Computed values

- Ga4NP2As [Pm, No. 6], neutral missing P atom (VP) (site 1 of 2), 32-atom cell, from the pure elements: PET-OMAD-S (machine-learned potential) energy of formation 2.17 eV
- Nb5Ir7 [Pmm2, No. 25], neutral missing Nb atom (VNb) (site 1 of 3), 24-atom cell, Ir-rich: DFT (r2SCAN) energy of formation 1.18 eV
- VW3CN3 [P3m1, No. 156], neutral missing C atom (Va_C), 32-atom cell, from the pure elements: SOGGA (remark: doubtful: it includes the strain energy of another functional's geometry) energy of formation 2.16 eV
- Tl2O (thallous oxide) [R-3m, No. 166], neutral interstitial Cu (Cu_i), 24-atom cell, O-rich: hybrid DFT (HSE06) (remark: doubtful: it includes the strain energy of another functional's geometry) energy of formation 1.14 eV
- NiAgAl2 [P4/mmm], neutral Ni-on-Al antisite, 32-atom cell, from the pure elements: DFT-LDA (remark: doubtful: it includes the strain energy of another functional's geometry) energy of formation 0.42 eV
- Fe3Co4Ga [P4/mmm, No. 123], neutral Ga on the Co site (GaCo), 32-atom cell, from the pure elements: DFT (PBEsol) energy of formation 0.56 eV
- Ga7P6Sb [R3m, No. 160], neutral Ga on the P site (GaP) (site 2 of 6), 42-atom cell, from the pure elements: DFT (PBEsol) energy of formation 2.13 eV
- SrSc2Te4 [P21/m, No. 11], neutral missing Sr atom (VSr), 28-atom cell, from the pure elements: hybrid DFT (HSE06) (remark: doubtful: it includes the strain energy of another functional's geometry) energy of formation 4.67 eV
- Ta3Ni [Pm-3n], neutral Ta vacancy, 32-atom cell, Ni-rich: DFT (PBEsol) energy of formation 2.45 eV
- InAl5P3As3 [P3m1, No. 156], neutral P on the As site (PAs) (site 1 of 3), 36-atom cell, from the pure elements: DFT (PBEsol) energy of formation -0.28 eV
- Ca2ZnNSb [P4/mmm, No. 123], neutral Zn on the Ca site (ZnCa), 30-atom cell, from the pure elements: DFT (r2SCAN) energy of formation 3.02 eV
- Ti3SnH [Pm-3m, No. 221], neutral Sn on the Ti site (SnTi), 35-atom cell, from the pure elements: BEEF-vdW (remark: doubtful: it includes the strain energy of another functional's geometry) energy of formation 1.03 eV